DFT results

We ran r²SCAN+rVV10 on GeAs$_4$Te$_7$ (P$\bar{3}$m1, trigonal) and found that its ΔE$_f$ is 0.00 eV/atom.
We ran an optimally tuned hybrid on Li$_2$BeO$_2$ (P2$_1$/c, monoclinic) and found that its theoretical E$_g$ is 9.38 eV.